First-principles data

| formula | space group | theory | remark | highest Γ-point phonon frequency [cm-1] |
|---|---|---|---|---|
| HfV2WO10 | P4 | r²SCAN | without LO-TO splitting | 1001 |